Simulation summary

Q: What does GGA-PBEsol give for GdMnRuGe2 (space group I-4m2) (+3% biaxial strain in the (001) plane, other dimensions held)?
A: The mean distance to the nearest neighbour is 2.610 Å, the shortest distance from Gd to its first shell of neighbours is 3.195 Å and the longest distance from Gd to its first shell of neighbours is 3.355 Å.

Q: What does PET-OMat-S+D3(BJ) (machine-learned potential) give for monoclinic TaBiBa₂O₆ (-4.5% axial strain in the [010] direction)?
A: The energy relative to the unstrained cell is 15.67 meV/atom and the uniaxial stress, positive in tension is -7.160 GPa.